AM05 gives the (100) surface of Co$_5$Cu$_2$ intermetallic in Immm, #71 (3.7 Å thick) (remark: doubtful: it includes the strain energy of another functional's geometry) a specific surface energy of 2.89 J m-2.

PET-MAD-S 1.6+D3(BJ) (machine-learned potential) predicts that CaBiS$_2$Br(110) in C2/m, #12 (7.7 Å thick) has a specific surface energy of 0.53 J m-2.

DFT-PBEsol predicts that the (001) surface of Y$_3$Au$_4$Ga$_2$ intermetallic in C2/m, #12 (7.7 Å thick) has a specific surface energy of 1.18 J m-2.

HISS predicts that the (10$\bar{1}$0) surface of BaPd$_2$Ga intermetallic in P6$_3$/mmc, #194 (3.8 Å thick) (remark: doubtful: it includes the strain energy of another functional's geometry) has a specific surface energy of 1.06 J m-2.

DFT (r2SCAN) predicts that the (11$\bar{2}$0) surface of BaMgPdAl intermetallic in R3m, #160 (8.9 Å thick) has a specific surface energy of 0.76 J m-2.

rMS-RPBEl predicts that the (101) surface of RuNi$_2$Al$_3$ intermetallic in P4/mmm, #123 (8.4 Å thick) (remark: doubtful: it includes the strain energy of another functional's geometry) has a specific surface energy of 2.61 J m-2.

DFT-PBEsol predicts that the (010) surface of Ti5NbCo6 in Immm (9.7 Å film) has a specific surface energy of 3.00 J m-2.

r²SCAN+D4 gives the (110) surface of lithium chloride LiCl in P4$_2$/mnm, #136 (11.6 Å thick) a specific surface energy of 0.59 J m-2.

hybrid DFT (HSE06) predicts that the (100) surface of Rh$_2$O$_3$(II) (3.6 Å thick) has a specific surface energy of 1.30 J m-2.

N12 gives the (110) surface of TiRuRhIn intermetallic in F$\bar{4}$3m, #216 (6.6 Å thick) (remark: doubtful: it includes the strain energy of another functional's geometry) a specific surface energy of 2.03 J m-2.

DFT (r2SCAN) predicts that Sb$_2$OS$_2$(110) in Cmc2$_1$, #36 (11.1 Å thick) (remark: doubtful: it includes the strain energy of another functional's geometry) has a specific surface energy of 0.09 J m-2.

CHGNet 0.3.0 (machine-learned potential) gives the (110) surface of TiTa$_2$ intermetallic in I4/mmm, #139 (13.9 Å thick) a specific surface energy of 1.66 J m-2.